Computed values

We ran r²SCAN on La₂CuSbS₅ in No. 46 and found that its EFG V_zz (Cu) is -4.60 ×10²¹ V/m², its EFG asymmetry parameter η at the Cu site is 0.07, its Cu quadrupolar coupling constant C_Q (absolute value) is 24.5 MHz, its highest zero-field quadrupole resonance frequency of the Cu nuclei is 12.3 MHz, its EFG V_zz (Sb) is -23.2 ×10²¹ V/m² and its EFG asymmetry parameter η at the Sb site is 0.20. We ran r²SCAN on MoMnP in Pnma and found that its mean Bader charge on molybdenum atoms is 0.72 e, its mean Bader charge on manganese atoms is 0.47 e and its mean Bader charge on phosphorus atoms is -1.19 e. When Ba₂SrIrO₆ in No. 225 is calculated with r²SCAN, the formation enthalpy is -2.3 eV per atom. We ran r2SCAN+rVV10 on DySb (dysprosium antimonide) in No. 221 and found that its real part of the dielectric function at 633 nm is 6.2 and its imaginary part of the dielectric function at 633 nm is 5.7. When Zr₆AgAl in No. 139 is calculated with r²SCAN, the optical absorption per unit volume of a small spherical particle in water between 400 and 700 nm is 16 μm²/μm³ and the optical absorption per unit volume of a small spherical particle in water between 700 and 1350 nm is 4.5 μm²/μm³. We ran r²SCAN on Ca2ZnAl in P4/mmm and found that its worst-axis resistivity scaling figure of merit ρ_0 × λ is 24.1 ×10⁻¹⁶ Ω m². We ran r²SCAN on Mg₃Ag₅ in No. 65 and found that its volume per atom is 18 A^3/atom. We ran r²SCAN on Hf6In2Al in P-62m and found that its mean Bader charge on hafnium atoms is 0.73 e, its mean Bader charge on indium atoms is -1.43 e and its mean Bader charge on aluminum atoms is -1.50 e. When Tl₂AgCuF₈ in No. 2 is calculated with r2SCAN+U, the EFG V_zz (Tl) is 8.13 ×10²¹ V/m², the EFG asymmetry parameter η at the Tl site is 0.72, the EFG V_zz (Ag) is -5.98 ×10²¹ V/m², the EFG asymmetry parameter η at the Ag site is 0.92, the EFG V_zz (Cu) is -15.9 ×10²¹ V/m² and the EFG asymmetry parameter η at the Cu site is 0.22. When La₂NF₂ in No. 164 is calculated with r2SCAN+rVV10, the N quadrupolar coupling constant C_Q (absolute value) is 0.061 MHz, the highest zero-field quadrupole resonance frequency of the N nuclei is 0.046 MHz, the EFG V_zz (F) is 0.51 ×10²¹ V/m² and the EFG asymmetry parameter η at the F site is 0.00. When CaNiAl₄ in No. 51 is calculated with r²SCAN, the bulk elastic modulus is 79 GPa. We ran r²SCAN on Y2MgCoC in P4/mmm and found that its mean Bader charge on yttrium atoms is 1.39 e, its mean Bader charge on magnesium atoms is -0.47 e, its mean Bader charge on cobalt atoms is -0.63 e and its mean Bader charge on carbon atoms is -1.68 e. When Sc₃NiPt₂Sn₃ in No. 189 is calculated with r²SCAN, the elastic constant C11 is 223 GPa, the elastic constant C12 is 88.3 GPa, the elastic constant C13 is 92.5 GPa, the elastic constant C33 is 160 GPa and the elastic constant C44 is 74.9 GPa. We ran r²SCAN on Cu₄Au₅Zn₄ in No. 87 (remark: metallic, and in good metals electrons carry most of the heat) and found that its B/G is 4.40, its longitudinal sound velocity v_L is 3.67 km s⁻¹, its v_t is 1.53 km s⁻¹, its Debye sound velocity v_D is 1.73 km s⁻¹, its Debye temperature T_D is 211 K and its κ_min is 0.62 W/(m·K). When Hg₃HfS₂Cl₆ in No. 14 is calculated with r2SCAN+rVV10, the S quadrupolar coupling constant C_Q (absolute value) is 14.4 MHz and the highest zero-field quadrupole resonance frequency of the S nuclei is 7.24 MHz. We ran HSE06 on SrMgCr(PO4)2 in P-1 and found that its computed direct band gap is 4.29 eV. When Co₃PdTe₈ in No. 12 is calculated with r2SCAN+rVV10, the elastic constant C46 is 9.8 GPa. When CuSnSbSe₃ in No. 11 is calculated with r2SCAN+rVV10, the effective mass of electrons is 0.26 m_e. When RbVBr₃ in No. 185 is calculated with r2SCAN+U+rVV10, the effective mass of electrons is 21.00 m_e. When Y₂Ni₂Cu₃ in No. 12 is calculated with r²SCAN, the optical absorption per unit volume of a small spherical particle in water between 400 and 700 nm is 18 μm²/μm³ and the optical absorption per unit volume of a small spherical particle in water between 700 and 1350 nm is 5.1 μm²/μm³. When Ca2(Cl2)(SO4)2 in C2/m is calculated with r²SCAN, the electron mass parallel to the c-axis is 1.1 m_e, the b-axis electron effective mass is 12 m_e and the effective electron mass along a* is 18 m_e. We ran r2SCAN+U on LiCrV(PO₄)₂F₂ in No. 1 and found that its computed E_gap is 1.1 eV. When Rb₃Zr₂P₅S₁₈ in No. 9 is calculated with r2SCAN+rVV10, the effective mass of electrons is 2.70 m_e. When HgP2 in P63/mmc is calculated with r2SCAN+rVV10, the effective mass of electrons is 0.23 m_e. When C₁₈H₂₀MnN₄O₈ in No. 2 is calculated with r2SCAN+rVV10, the m*_DOS (electrons) is 4.9 m_e, the effective density of states in the conduction band at 300 K is 2.8e+20 per cm³, the energy difference from the first conduction band to the next with the same spin is 0.26 eV, the spin splitting between the conduction band edges is 0.01 eV, the effective hole mass for density of states calculations is 11 m_e and the valence-band effective DOS at 300 K is 8.6e+20 per cm³. When Ca6AuN3 in P21/m is calculated with HSE06, the computed E_gap is 0.0 eV. When Sc₃Se₂S₂ in No. 12 is calculated with r²SCAN, the volume per atom is 22 A^3/atom. When NbCuGe in No. 139 is calculated with r²SCAN, the Nb 4d PDOS per atom integrated over occupied states is 4.4, the occupied Nb 4d band centre relative to E_F is -2.76 eV, the Cu 3d PDOS per atom integrated over occupied states is 9.7, the occupied Cu 3d band centre relative to E_F is -3.89 eV, the Ge 4s PDOS per atom integrated over occupied states is 1.3 and the occupied Ge 4s band centre relative to E_F is -10.07 eV. When ZnSO4 in F-43m is calculated with r2SCAN shifted to the HSE06 gap, the threshold energy for direct absorption of 10 per micrometer is 7.98 eV, the coefficient of direct absorption for 589 nm light is 0.00 per μm and the photovoltaic efficiency limit of a 0.5 μm film from direct optical transitions is 0.0 %. When Ca₈PdIn₂ in No. 12 is calculated with r²SCAN, the average QTAIM atomic volume of Ca is 19.0 Å3, the average QTAIM atomic volume of Pd is 65.1 Å3 and the average QTAIM atomic volume of In is 67.1 Å3. We ran r²SCAN on PuIn in No. 123 and found that its Pu-6d N(E_F) per eV per Pu atom is 0.43, its Pu-5f N(E_F) per eV per Pu atom is 1.69, its In-5s N(E_F) per eV per In atom is 0.048 and its In-5p N(E_F) per eV per In atom is 0.25. When C₁₀H₁₄F₆N₂O₄V₂ in No. 2 is calculated with r2SCAN+rVV10, the average QTAIM atomic volume of N is 13.3 Å3, the average QTAIM atomic volume of H is 3.6 Å3, the average QTAIM atomic volume of V is 7.2 Å3, the average QTAIM atomic volume of C is 10.0 Å3, the average QTAIM atomic volume of O is 16.4 Å3 and the average QTAIM atomic volume of F is 14.6 Å3.